We ran ωB97X-D3(BJ) on gaseous AcOnBu (name: butyl acetate) and found that its minimum C-H bond length is 1.096 Å, its longest C–H bond length is 1.105 Å, its shortest C–C bond is 1.509 Å, its max. bond length d(C-C) is 1.527 Å, its minimum C-O bond length is 1.207 Å and its longest C–O bond length is 1.441 Å.

We ran r2SCAN+rVV10//rev-vdW-DF2 on the reaction Ru(tmm)(CO)* → Ru(tmm)* + CO* on Al-terminated RuAl(100) (tmm: trimethylenemethane) (remark: this method puts whole depositions too far uphill) and found that its reaction energy at infinite separation of the adsorbed species is 1.55 eV.

We ran r2SCAN+rVV10 on H2O2 on OH-terminated hexagonal La2O3(0001) with 10.0 OH per square nanometre (coverage 0.83 per nm², intact) (remark: one of several forms of this termination; the surface is metastable, as it has a lower form) and found that its net Bader charge of the adsorbate is -0.09 e and its adsorbate-induced shift of the vacuum level is 0.42 eV.

When an O atom (bonded to 2 In and 2 Ga; 2.86 Å from the defect) (the lower in coupling of 2 such) at an O vacancy holding one H (charge -1; as H on metal; the missing O was bonded to 3 In and 1 Zn; nearest metals Zn at 1.5 Å, Zn at 1.7 Å, Zn at 1.8 Å, Zn at 2.4 Å and Zn at 3.2 Å) in InGaZnO4 in the amorphous state is calculated with HSE06 on r2SCAN geometries (remark: such values missed their lab check; a learned potential made the glass; metals trap two of the electrons, and in HSE06 such forms are almost never as stable as charge +1; includes a lasting rearrangement of the glass), the ¹⁷O quadrupole coupling constant (C_Q) is -3.21 MHz.

When an extra La atom in amorphous silicon oxycarbide with 9% C and no H (charge +1, mean over cells' lowest sites) is calculated with r²SCAN (remark: this method missed its lab check; the glass is a bond-switching model), the separation of the lanthanum atom from its closest neighbor is 2.24 Å.

We ran transition-state theory on rev-vdW-DF2//r2SCAN+rVV10 (no better than guessing on published processes) on the initial uptake of Mo(CO)6 after the inhibitor benzaldehyde (100 Pa; a layer with a one-molecule gap in each cell wherever it stays) on W(110) (bare) against a-Si3N4 terminated by NH2 at 4.3 per nm² and NH at 4.3 per nm² (precursor at 10 Pa) (remark: this method missed its lab check on sticking probabilities; first steps on ideal surfaces, not a film's selectivity; one patch of a glass that a learned potential made; the slab has a lower form; this approach missed its lab check on selectivity; uptake on W(110) may be too high) and found that its log10 of the W(110)/Si3N4 uptake rate ratio at 150 °C is 13.2, its log10 of the W(110)/Si3N4 uptake rate ratio at 250 °C is 11.5 and its log10 of the W(110)/Si3N4 uptake rate ratio at 350 °C is 10.3.

When gaseous AlCl3(SMe2) (name: trichloro(dimethyl sulfide)aluminium) is calculated with ωB97M-V//ωB97X-D3(BJ), the sulfur 3p content of the orbital containing the added electron in the fragmented negative ion is 87 %, the hydrogen 1s content of the orbital containing the added electron in the fragmented negative ion is 5 %, the chlorine 3p content of the orbital containing the added electron in the fragmented negative ion is 4 % and the r_rms of the excess-electron orbital (fragmented anion) is 1.6 Å.

When NH3 adsorbate on a clean In0.5Ga0.5As(110) substrate (coverage 0.69 per nm², intact) is calculated with HSE06-D3//r2SCAN+rVV10 (remark: the same calculation in r2SCAN+rVV10 missed its lab check; the alloy is an ordered stand-in), the E_ads (negative for stable adsorption) is -1.30 eV.

When one Ne atom in organosilicate glass (SiCOH) with CH3/Si = 2/3 (Si27C18O45H54 model) (at one cell's bottleneck, in a ring of 13 Si and 13 O atoms, centred 1.42 Å from the nearest atom of the undisturbed glass, closest contact Ne to H 2.31 Å) is calculated with transition-state theory on r2SCAN+rVV10 (remark: not checked against measurements; the glass is a bond-switching model; uncertain by an order of magnitude or more; a real film may be far more permeable), the log10 permeability coefficient (mol m⁻¹ s⁻¹ Pa⁻¹) for that cell at 25 °C, dilute gas is -15.0, the log10 permeability coefficient (mol m⁻¹ s⁻¹ Pa⁻¹) for that cell at 200 °C, dilute gas is -14.3 and the log10 permeability coefficient (mol m⁻¹ s⁻¹ Pa⁻¹) for that cell at 400 °C, dilute gas is -13.9.

We ran r²SCAN on Ti at the Mg position in cubic MgSe8Zn7 (space group F-43m, no. 216) (an ordered alloy) and found that its Bader charge on Ti for defect charge state q = +2 is 1.73 e, its Bader charge on Ti for defect charge state q = +1 is 1.60 e and its Bader charge on Ti for defect charge state q = 0 is 1.35 e.

We ran r²SCAN on the Σ59 (553)[1-10] symmetric tilt grain boundary in bcc Mo and found that its radius of the largest sphere that contains no nucleus is 2.14 Å.

We ran RPBE//r2SCAN+rVV10 on a full inhibitor layer of butylsilane (bound by SiH3(nBu) → SiC4H10* + H2) on clean Ru(0001) (1.57 nm² cell, 6.3 molecules per nm²) (remark: r2SCAN+rVV10 missed its lab check on layers' densities and losses; some protons have moved) and found that its average reaction energy per molecule is -0.58 eV and its reaction energy for re-adsorption of the most weakly bound molecule is 1.28 eV.

We ran HSE06 ΔSCF on r2SCAN+rVV10 geometries on a surface O atom (bonded to H and Si, and to P of the adsorbate; donating an H bond to O; level with the adsorbate-free surface's top heavy atom) beside intact adsorbed PF5 on low-cristobalite SiO2 (101) facet terminated by single silanols at 4.9/nm² (coverage 0.61 per nm²) (remark: its lab check passed, but had no case like this; at best metastable, as a reacted form is lower) and found that its O 1s core ionization energy (relative to the vacuum level of the surface with no adsorbate, calibrated using one experimental peak) is 539.88 eV and its oxygen 1s core-electron binding energy shift (ΔCEBE) from the same level in the substrate is 1.93 eV.

When dissociative electron attachment to gas-phase CH2FCH2F giving CH2FCH2⁻ (a weakly bound complex of fragments) + F (parent molecule: 1,2-difluoroethane) is calculated with PBE0-D3(BJ)//ωB97X-D3(BJ) (remark: not checked against measurements), the thermochemical onset at 0 K is 3.07 eV.

We ran r2SCAN ΔSCF on r2SCAN+rVV10 geometries on a C atom (in C5H9O2; bonded to 3 H and C; one of 2 alike) of reacted acetylacetone (enol) (turned into C5H9O2 (with H from the slab, on Si)) on Si(100)-(2×1):H with H–Si–Si–H dimers (coverage 0.85 per nm²) (remark: other products may be lower) and found that its C 1s core ionization energy (relative to the vacuum level of the surface with no adsorbate, calibrated using one experimental peak) is 289.22 eV.

When gaseous Ag(dmae)⁺ (doublet, cation of: (2-dimethylaminoethoxo)silver) is calculated with ωB97X-D3(BJ), the zero-point energy E_ZP is 3.902 eV.

When an O atom (bonded to 1 Si at 1.64 Å and 2 In at 2.07 to 2.15 Å; at the interface) in a stack of amorphous SiO2 on amorphous InGaZnO4 is calculated with PBEsol ΔSCF on HSE06 geometries (remark: atoms' shifts narrowly missed their lab check; one small model of the interface), the O 1s binding energy shift relative to the average inside the amorphous InGaZnO4 is 0.92 eV, the initial-state contribution to the O 1s core-level shift relative to the mean line inside the amorphous InGaZnO4 is 0.13 eV and the O 1s binding-energy shift due to final-state effects (reference: average line inside the amorphous InGaZnO4 film) is 0.79 eV.

When interstitial chlorine in amorphous indium gallium oxide (In:Ga = 1:5) (at a site where it rests at charge -1 as a chloride ion, with Cl bonded to In at 2.55 Å, Ga at 2.65 Å, Fermi level at the conduction band minimum, against ½Cl2) is calculated with HISS (remark: a learned potential made the glass; not checked against measurements; one site in one model), the formation energy in charge state -1 is -1.12 eV.

When the reaction Cu(CH3CH(CH2)CH3)* → Cu* + CH3CH(CH2)CH3* on Al-terminated θ-CuAl2(001) is calculated with harmonic transition-state theory on rev-vdW-DF2 (remark: this method missed its lab check on barriers; the surface itself rearranges), the log10 of the reverse rate coefficient in s⁻¹ per surface site at 300 °C, for unit coverages of the reacting species is 8.2.

We ran HSE on an interstitial As atom in orthorhombic CN4Si2 (space group Aea2, no. 41) (with the pure elements as reservoirs) (remark: a lower state may be missing; not checked against measurements) and found that its formation energy with the Fermi level at midgap is 3.91 eV, its lowest-formation-energy charge state at midgap is 0.00 e, its E_f(q = +3, E_F = E_VBM) is -0.51 eV, its E_f(q = +2, E_F = E_VBM) is 0.24 eV, its E_f(q = +1, E_F = E_VBM) is 1.56 eV and its E_f(q = 0, E_F = E_VBM) is 3.91 eV.

We ran LAK on MoPt2-type Ni2V (r2SCAN structure, axes a < b < c) and found that its ρλ along the a axis at constant λ is 4.18 ×10⁻¹⁶ Ω m², its (ρ₀λ)_b, constant mean free path is 6.95 ×10⁻¹⁶ Ω m², its (ρ₀λ)_c, constant mean free path is 20.9 ×10⁻¹⁶ Ω m² and its resistivity scaling figure of merit ρλ (constant-λ approximation, from orientation-averaged σ) is 6.96 ×10⁻¹⁶ Ω m².

When wurtzite AlN:Hf with 12.5% cation-site substitution and 4.17% of cation sites vacant for charge compensation (stress-free, one quasi-random Al40Hf6N48 cell) is calculated with GGA-PBEsol, the longitudinal bulk acoustic wave velocity along the c axis, open circuit is 8.03 km/s.

We ran HSE on an O vacancy holding two H (charge +1; as two H on metals; the missing O was bonded to 2 Ga and 2 Zn; nearest metals Ga at 2.0 Å, Zn at 2.0 Å, Zn at 2.3 Å, Ga at 2.4 Å and Ga at 3.3 Å) in Ga-Zn-O in the amorphous phase (Ga:Zn at. ratio 5:1) (remark: not checked against measurements; a learned potential made the glass) and found that its energy with respect to the mean of the two adjacent charge states (positive means this state is never stable) is 2.38 eV.

We ran rev-vdW-DF2 on AlH2(N(CH3)3)* on Ir(111) and found that its shortest Al–Ir bond length between adsorbate and surface is 2.36 Å, its shortest H–Ir bond length between adsorbate and surface is 1.65 Å, its d(Al–N) in the adsorbate is 1.98 Å, its d(C–N) in the adsorbate is 1.49 Å and its largest Al-H bond length inside the adsorbate is 2.02 Å.

When tetrakis(dimethylamido)hafnium adsorbed on a full inhibitor layer of 1,2,4-triazole (bound by triazole → C2H3N3*; 2.7 per nm²) on clean W(110) (1.48 nm² cell) is calculated with transition-state theory on r2SCAN+rVV10 (remark: not checked against measurements; with estimated vibrations), the Arrhenius desorption activation energy of the intact molecule at 250 °C is 1.38 eV, the log10(A_des / s⁻¹) for molecular desorption at 250 °C is 23.7, the log10(k_des/s⁻¹) for molecular desorption at 150 °C is 7.3, the log10(k_des/s⁻¹) for molecular desorption at 250 °C is 10.4 and the log10(k_des/s⁻¹) for molecular desorption at 350 °C is 12.5.

We ran GGA-PBEsol on an interstitial N atom in cubic AlMo3 (space group Pm-3n, no. 223) (remark: not checked against measurements) and found that its defect formation energy relative to the lowest-energy N site at the Mo-rich limit where a native defect becomes spontaneous is 0.00 eV, its defect formation energy relative to the lowest-energy N site at the Al-rich limit where a native defect becomes spontaneous is 0.00 eV and its formation energy relative to the most stable N site, at the midpoint of the chemical potential range is 0.00 eV.

When gaseous As(CF3) (name: (trifluoromethyl)arsenic) is calculated with ωB97M-V//ωB97X-D3(BJ), the ground-state multiplicity is 3.

We ran PBEsol (partly with r2SCAN force constants) + T-matrix and Boltzmann transport on Ir on Ga's site in wurtzite GaN (space group P63mc) (charge +2, no free-carrier scattering, 1e20 defects/cm³, 300 K, relaxation-time approximation) (remark: the same calculation in r2SCAN missed its lab check on dopants that give free carriers; the defect's scattering is probably a little low; from a small supercell, whose images affect the defect strongly) and found that its frequency below which phonons carry 50% of the heat is 1.7 THz and its mean free path below which phonons carry 50% of the heat is 500 nm.

When a single Ni adatom on the Cu(100) surface is calculated with RPBE (remark: the same calculation in r2SCAN+rVV10 missed its lab check on metal adatoms), the E_ads (vs. isolated atom, negative = bound) is -2.958 eV.

We ran HSE on an O atom (bonded to 2 Si at 1.60 to 1.64 Å with an angle of 129°; 0.8 Å into the amorphous SiO2 from the interface at the Si face (0001) of 4H-SiC) in a stack of SiO2 on 4H-SiC(0001) and (000-1) (model 2) (remark: one small model of the interface) and found that its ground-state intrinsic atomic orbital charge q_IAO of O is -0.89 e.

When the gas-phase reaction CHCCHCCCHCHO → CHCCHCCCHCO + H is calculated with a collision-limit estimate on r2SCAN-D4//PBE0-D3(BJ) with Lindemann falloff (remark: not checked against measurements), the lg(k_upper / s⁻¹) at 300 °C, 100 Pa of N2 is -9.6.

When Cd on Rh's site in Rh (space group Fm-3m) is calculated with GGA-PBEsol (remark: this method missed its lab check), the Ω_rel is 4.5 Å^3, the rate of change of formation energy with (111) in-plane biaxial tensile strain is -123 meV/% and the dE_f/dε (uniaxial stress ∥ [100], tensile ε > 0) is -32 meV/%.